{"formula": "Al at the Σ3 (111)[1-10] symmetric tilt grain boundary in bcc Mo", "case": "substituting for Mo, 5.82 solute atoms per nm²", "xc": "PBEsol + Landauer transport", "remark": "the same calculation in r2SCAN missed its lab check on pure metals' clean boundaries; may not be converged", "specific resistance added to the clean boundary's [fΩ m²]": 0.573, "specific resistance [fΩ m²]": 1.34, "mean electron reflection probability [%]": 62.7, "Landauer conductance per area [×10¹⁵ S/m²]": 0.4662}
{"formula": "fcc Cu Σ27 (1 4̄ 1)/(1̄1 4̄ 5) asymmetric grain boundary (θ = 35.4°) with interstitial C", "case": "site ranked 3 of 65 from the most stable by a learned potential, 1.23 solute atoms per nm²", "xc": "PBEsol + Landauer transport", "remark": "the same calculation in r2SCAN missed its lab check on pure metals' clean boundaries", "specific resistance added to the clean boundary's [fΩ m²]": 0.101, "specific resistance [fΩ m²]": 0.268, "mean electron reflection probability [%]": 23.3, "Landauer conductance per area [×10¹⁵ S/m²]": 0.8690}